DFT results

intermetallic Ir3Co4Rh in P4mm, at 4.5 gigapascals
functional: SevenNet-0 (machine-learned potential)
atomic volume: 12 A^3/atom

intermetallic Ti2MoAl in P4/mmm
functional: RPA@r2SCAN
enthalpy of formation: -0.3 eV/atom

cubic perovskite BaVO3
functional: LDA+U
DOS near EF (about ±0.2 eV): 0.294 states/eV per atom
electron spin polarization in an energy window around EF: 100 %
largest local spin magnetic moment μ_spin: 1.130 Bohr magnetons

Ba2Ag3Se2Te2 in I4/mmm
functional: PET-MAD-S 1.6 (machine-learned potential)
atomic volume: 30 A^3/atom